DFT results

LaCu4Zn8 (I4/mmm); DFT (r2SCAN); minimum Cu–Cu interatomic distance: 2.43 Å; Cu–Zn nearest-neighbor distance: 2.54 Å; minimum Zn–Zn interatomic distance: 2.62 Å; La–Zn nearest-neighbor distance: 3.14 Å
intermetallic ZrIr<sub>2</sub>Zn (P4/mmm, no. 123); DFT (r2SCAN) (remark: metallic, and in good metals electrons carry most of the heat); electronic thermal conductivity from the Wiedemann–Franz law at room temperature: 75 W/mK; ratio of bulk to shear moduli (K/G): 2.63; longitudinal sound velocity: 4.78 km s⁻¹; transverse sound velocity: 2.40 km s⁻¹; average sound velocity: 2.69 km s⁻¹; Debye temperature: 322 K; theoretical minimum κ<sub>L</sub>: 0.86 W/mK